{"compound": "Pr₂Mn₃CoGe₄", "space_group": "P4̄m2, #115", "method": "GGA-PBEsol", "theoretical density [g/cm^3]": 7.82, "energy relative to competing phases [meV/atom]": 25, "electronic DOS g(EF) [per eV per atom]": 0.48}